{"compound": "BiBa6K3Sb2O3", "space_group": "C2/m, monoclinic", "method": "HSE06", "average bond length from Bi to its 12 closest atoms [Å]": 3.802, "average bond length from Sb to its 12 closest atoms [Å]": 3.792}
{"compound": "Bi3Sn2Au2Ag8Sb", "space_group": "Fmm2, orthorhombic", "method": "r2SCAN", "average bond length from Bi to its 12 closest atoms [Å]": 3.137}